Computed values

## InGaAl4N6 [P3m1], +1.5% biaxial strain in the (0001) plane
PBE results
effective mass of electrons: 0.28 m_e

## GeAl2SnO6 [#146]
PBE results
V/N: 10.7 A^3/atom